Computed values

## 4H-silicon carbide, starting from the P63mc structure
r2SCAN+rVV10 results
remark: doubtful: it includes the strain energy of another functional's geometry
total-energy difference E − E_R3m: 0.24 meV atom⁻¹